| Compound | Space group | System | Functional | Remark | Volume [A^3/atom] |
|---|---|---|---|---|---|
| Au$_{3}$Cu$_{4}$Si | P4/mmm | under 3 GPa | DFT-PBEsol | - | 13.6 |
| ordered Cd$_{0.5}$Zn$_{0.5}$S$_{0.25}$Te$_{0.75}$ | R3m | - | DFT-PBEsol | - | 28.7 |
| Zr$_{2}$PdSi$_{2}$ | P4/mbm | - | BEEF-vdW | - | 17.2 |
| LaLiCu2Ni2 | P-3m1 | - | DFT (r2SCAN) | - | 15.7 |
| SrCuTiH$_{6}$ | F-43m | - | DFT-PBEsol | - | 11.3 |
| nitrogen | C2/m | - | HSE06+D3 | doubtful: two programs disagree under rev-vdW-DF2 | 21.3 |
| CoRu2Sb | Fm-3m | - | DFT-PBEsol | - | 14.2 |
| germanium carbide | P-4m2 | - | SCAN+rVV10 | - | 12.4 |
| BaRuN$_{3}$ | Pmc2$_{1}$ | - | OFR2 | - | 17.5 |
| TiTaO$_{4}$ | P2$_{1}$/c | - | DFT (r2SCAN) | - | 11.2 |
| ZrTa$_{4}$Mo | Amm2 | - | TM | - | 18.1 |
| Sc$_{2}$ZrO | P6$_{3}$/mmc | - | OFR2 | - | 17.1 |